HSE06 gives CsPu2Cl7 [Cmmm] a calculated band gap E_g of 3.45 eV.
r2SCAN+U gives Fr₄PuO₅ [I4] a calculated band gap E_g of 1.79 eV.
HSE06 gives SrTb₂O₄ [Pnma] (remark: 4f levels left out) a calculated band gap E_g of 5.16 eV.
r²SCAN predicts that ScSnH [P6̄m2] has a calculated band gap E_g of 0.00 eV.
r²SCAN gives Zr₃InCN [P3̄m1] a calculated band gap E_g of 0.00 eV.
HSE06 gives Ba₂SrNbO₆ [P2₁/c] a calculated band gap E_g of 0.35 eV.
HSE06 predicts that CaCeY2N4 [P2/m] has a calculated band gap E_g of 1.26 eV.
HSE06 predicts that CuC10N2H8Br4 [P-1] has a calculated band gap E_g of 2.82 eV.
HSE06 gives In3PS3 [Pmn21] a calculated band gap E_g of 1.78 eV.
HSE06 predicts that Ca6Sn2NCl [Fm-3m] has a calculated band gap E_g of 0.50 eV.
r²SCAN predicts that CaTi₄Ir₅ [P4/mmm] has a calculated band gap E_g of 0.00 eV.
HSE06 gives In₃NpBr₇ [Cm] a calculated band gap E_g of 1.05 eV.
HSE06 gives C₁₆H₁₈CuO₁₀ [P1̄] a calculated band gap E_g of 3.89 eV.
HSE06 gives Na2BaTiO4 [I-42m] a calculated band gap E_g of 5.72 eV.
HSE06 predicts that ordered MgIn₀.₅Al₀.₅F₄ [C2/m] has a calculated band gap E_g of 4.65 eV.
r²SCAN gives Y₂Cu₄Ga₃Si [P4̄m2] a calculated band gap E_g of 0.00 eV.
r²SCAN predicts that Sc₈IrCu₂ [C2/m] has a calculated band gap E_g of 0.00 eV.
r²SCAN predicts that Sc₃Pd₂Al₄ [C2/m] has a calculated band gap E_g of 0.00 eV.
r2SCAN+rVV10 gives LiTlMg₂Cl₆ [C2/c] a calculated band gap E_g of 4.55 eV.
r2SCAN+rVV10 gives C14H8Se2 [P21/c] a calculated band gap E_g of 2.54 eV.
r2SCAN+rVV10 predicts that ZnSn₄Sb₅ [R3m] has a calculated band gap E_g of 0.00 eV.
HSE06 predicts that C₁₃H₁₄N₂O₂S [P2₁] has a calculated band gap E_g of 4.19 eV.
HSE06 predicts that Cu₃O₃F [P1̄] has a calculated band gap E_g of 1.38 eV.
r²SCAN gives CaNi₂P₂ [P4/nmm] a calculated band gap E_g of 0.00 eV.
HSE06 predicts that Cs₃Y₂ScS₆ [C2/m] has a calculated band gap E_g of 2.90 eV.
r2SCAN+rVV10 gives CF₄ [C2/c] a calculated band gap E_g of 10.50 eV.
HSE06 predicts that La₂MgTcO₆ [C2/m] has a calculated band gap E_g of 3.20 eV.
r²SCAN gives Fe3Zn2 [P-1] a calculated band gap E_g of 0.00 eV.
HSE06 predicts that K₂SiO₂(OH)₂·5H₂O [P2₁] has a calculated band gap E_g of 6.50 eV.
HSE06 gives K2LiPS4 [Fddd] a calculated band gap E_g of 3.61 eV.
HSE06 gives In₂(C₂O₄)₃·6H₂O [P2₁/c] a calculated band gap E_g of 5.49 eV.
HSE06 predicts that AgTaO₃ [Pnma] has a calculated band gap E_g of 3.38 eV.